Computed values

When NiSnCl6 in R-3 is calculated with SevenNet-0 (machine-learned potential), the elastic constant C44 is 23.45 GPa, the VRH Poisson's ratio is 0.149, the aggregate compressional wave velocity V_P is 3.660 km s⁻¹, the transverse sound velocity v_t of the polycrystalline aggregate is 2.351 km s⁻¹ and the θ_D from elastic constants is 266.7 K.

When Y3Si2C2 in I4/mmm is calculated with SevenNet-l3i5 (machine-learned potential), the elastic constant C44 is 39.20 GPa, the VRH Poisson's ratio is 0.293, the aggregate compressional wave velocity V_P is 6.075 km s⁻¹, the transverse sound velocity v_t of the polycrystalline aggregate is 3.284 km s⁻¹ and the θ_D from elastic constants is 415.4 K.

We ran GFN1-xTB (tight binding) on GaAs in P63/mmc (on the lattice of AlAs) (remark: doubtful: it relaxed to a cell whose proportions differ from the given one's by over 8%) and found that its elastic constant C44 is 44.18 GPa, its VRH Poisson's ratio is 0.389, its aggregate compressional wave velocity V_P is 4.931 km s⁻¹, its transverse sound velocity v_t of the polycrystalline aggregate is 2.105 km s⁻¹ and its θ_D from elastic constants is 277.0 K. When unstrained GaAs (F-43m) is measured, the Poisson's ratio is 0.24, the longitudinal speed of sound is 5.24 km/s and the transverse speed of sound is 3.35 km/s (300 K). When unstrained GaAs (phase not stated) is measured, the Debye temperature is 359 K (150 K, calorimetric).

We ran EAM (force field) on Pt2Co3 in P-3m1 and found that its elastic constant C44 is 25.98 GPa, its VRH Poisson's ratio is 0.427, its aggregate compressional wave velocity V_P is 4.337 km s⁻¹, its transverse sound velocity v_t of the polycrystalline aggregate is 1.544 km s⁻¹ and its θ_D from elastic constants is 218.6 K.

When MnRh2Al4 in R-3m is calculated with PET-OMat-S (machine-learned potential), the elastic constant C44 is 53.81 GPa, the VRH Poisson's ratio is 0.296, the aggregate compressional wave velocity V_P is 6.244 km s⁻¹, the transverse sound velocity v_t of the polycrystalline aggregate is 3.361 km s⁻¹ and the θ_D from elastic constants is 454.0 K.

When Ti2FeN in P63/mmc is calculated with PET-OMat-S (machine-learned potential), the elastic constant C44 is 36.70 GPa, the VRH Poisson's ratio is 0.303, the aggregate compressional wave velocity V_P is 6.312 km s⁻¹, the transverse sound velocity v_t of the polycrystalline aggregate is 3.356 km s⁻¹ and the θ_D from elastic constants is 490.1 K.

When Pt2Co3Si4 in P3m1 is calculated with PET-OMat-S (machine-learned potential), the elastic constant C44 is 47.62 GPa, the VRH Poisson's ratio is 0.433, the aggregate compressional wave velocity V_P is 4.760 km s⁻¹, the transverse sound velocity v_t of the polycrystalline aggregate is 1.641 km s⁻¹ and the θ_D from elastic constants is 230.6 K.

We ran SevenNet-0 (machine-learned potential) on Ti2CoSi2 in P4/mbm and found that its elastic constant C44 is 79.25 GPa, its VRH Poisson's ratio is 0.321, its aggregate compressional wave velocity V_P is 6.998 km s⁻¹, its transverse sound velocity v_t of the polycrystalline aggregate is 3.590 km s⁻¹ and its θ_D from elastic constants is 500.9 K.

When Bi5SbS4Te5 in P3m1 is calculated with PET-OMat-S+D3(BJ) (machine-learned potential), the elastic constant C44 is 21.48 GPa and the VRH Poisson's ratio is 0.297.

We ran PET-MAD-S 1.6 (machine-learned potential) on Na2ZnSnS4 in I-42m and found that its elastic constant C44 is 3.96 GPa and its VRH Poisson's ratio is 0.397.

When Ga6Se3S2 in R-3m is calculated with PET-OMat-S (machine-learned potential), the elastic constant C44 is 24.09 GPa, the VRH Poisson's ratio is 0.287, the aggregate compressional wave velocity V_P is 3.669 km s⁻¹, the transverse sound velocity v_t of the polycrystalline aggregate is 2.006 km s⁻¹ and the θ_D from elastic constants is 241.8 K.

We ran MACE-MPA-0 (machine-learned potential) on Fe3Co4Mn3 in P3m1 and found that its elastic constant C44 is 64.45 GPa, its VRH Poisson's ratio is 0.265, its aggregate compressional wave velocity V_P is 5.366 km s⁻¹, its transverse sound velocity v_t of the polycrystalline aggregate is 3.036 km s⁻¹ and its θ_D from elastic constants is 458.0 K.

When BaPdCl6 in R-3m is calculated with PET-OMat-S+D3(BJ) (machine-learned potential), the elastic constant C44 is 17.16 GPa, the VRH Poisson's ratio is 0.319, the aggregate compressional wave velocity V_P is 3.323 km s⁻¹, the transverse sound velocity v_t of the polycrystalline aggregate is 1.715 km s⁻¹ and the θ_D from elastic constants is 194.9 K.

We ran SevenNet-l3i5 (machine-learned potential) on CdHg2ZnS4 in P3m1 and found that its elastic constant C44 is 13.43 GPa, its VRH Poisson's ratio is 0.369, its aggregate compressional wave velocity V_P is 3.566 km s⁻¹, its transverse sound velocity v_t of the polycrystalline aggregate is 1.624 km s⁻¹ and its θ_D from elastic constants is 186.1 K.

When MgBe3Se4 in P-43m is calculated with r2SCAN meta-GGA, the elastic constant C44 is 46.57 GPa, the VRH Poisson's ratio is 0.274, the aggregate compressional wave velocity V_P is 5.554 km s⁻¹, the transverse sound velocity v_t of the polycrystalline aggregate is 3.097 km s⁻¹ and the θ_D from elastic constants is 381.9 K.

When K3SiH7 in P4/mbm is calculated with SevenNet-l3i5 (machine-learned potential), the elastic constant C44 is 7.99 GPa, the VRH Poisson's ratio is 0.180, the aggregate compressional wave velocity V_P is 3.307 km s⁻¹, the transverse sound velocity v_t of the polycrystalline aggregate is 2.065 km s⁻¹ and the θ_D from elastic constants is 268.3 K.